SrAlGeH (P3m1)
functional: GGA-PBEsol
mean electron mass: 0.22 m_e